Computed values

* monoclinic GaCdAgTe3 (Cm): r²SCAN electron-phonon coupling strength calculated with r2SCAN at a hole concentration of 0.1 per atom 0.24, logarithmic average frequency of the Eliashberg function α²F(ω) from r2SCAN with 0.1 doped holes per atom 5.9 meV, r2SCAN-based critical temperature for superconductivity in anisotropic theory under p-type doping of 0.1 holes per atom 0.0 K, r2SCAN superconducting transition temperature at a doping of 0.1 holes per atom 0.0 K
* AgHg2AlTe4 (I-42m): r²SCAN electron-phonon coupling strength calculated with r2SCAN at a hole concentration of 0.1 per atom 0.47, logarithmic average frequency of the Eliashberg function α²F(ω) from r2SCAN with 0.1 doped holes per atom 5.9 meV, r2SCAN-based critical temperature for superconductivity in anisotropic theory under p-type doping of 0.1 holes per atom 0.5 K, r2SCAN superconducting transition temperature at a doping of 0.1 holes per atom 0.5 K
* Be2SnSiP4 (I-4): r²SCAN electron-phonon coupling strength calculated with r2SCAN at a hole concentration of 0.1 per atom 0.45, logarithmic average frequency of the Eliashberg function α²F(ω) from r2SCAN with 0.1 doped holes per atom 30.4 meV, r2SCAN-based critical temperature for superconductivity in anisotropic theory under p-type doping of 0.1 holes per atom 2.2 K, r2SCAN superconducting transition temperature at a doping of 0.1 holes per atom 2.3 K
* LiBeAs (P4/nmm): r²SCAN electron-phonon coupling strength calculated with r2SCAN at a hole concentration of 0.1 per atom 0.45, logarithmic average frequency of the Eliashberg function α²F(ω) from r2SCAN with 0.1 doped holes per atom 26.8 meV, r2SCAN-based critical temperature for superconductivity in anisotropic theory under p-type doping of 0.1 holes per atom 2.1 K, r2SCAN superconducting transition temperature at a doping of 0.1 holes per atom 2.0 K
* monoclinic SnZnSbP (Cc): r²SCAN electron-phonon coupling strength calculated with r2SCAN at a hole concentration of 0.1 per atom 0.41, logarithmic average frequency of the Eliashberg function α²F(ω) from r2SCAN with 0.1 doped holes per atom 12.0 meV, r2SCAN-based critical temperature for superconductivity in anisotropic theory under p-type doping of 0.1 holes per atom 0.5 K, r2SCAN superconducting transition temperature at a doping of 0.1 holes per atom 0.5 K
* MgCd4S5 (I-4): r²SCAN electron-phonon coupling strength calculated with r2SCAN at a hole concentration of 0.1 per atom 0.23, logarithmic average frequency of the Eliashberg function α²F(ω) from r2SCAN with 0.1 doped holes per atom 9.0 meV, r2SCAN-based critical temperature for superconductivity in anisotropic theory under p-type doping of 0.1 holes per atom 0.0 K, r2SCAN superconducting transition temperature at a doping of 0.1 holes per atom 0.0 K